Computed values

1. BeP2 [No. 14], (001) slab, 10.3 Å film: r²SCAN+D3(BJ)-ATM calculated band-gap energy 0.40 eV
2. Ca2LaGa6 [No. 191]: HSE06 calculated band-gap energy 0.00 eV
3. VPt2SSe5 [No. 8], two-dimensional crystal, 1 layer: r2SCAN calculated band-gap energy 0.59 eV
4. MnFeB3 [No. 63], (001) slab, 7.4 Å film: PBEsol+DMFT calculated band-gap energy 0.00 eV